DFT results

Mn4Pb3SrS4Br8 (Pm, monoclinic); r2SCAN+U+rVV10; modulus of elasticity in shear: 20 GPa; modulus of elasticity: 52 GPa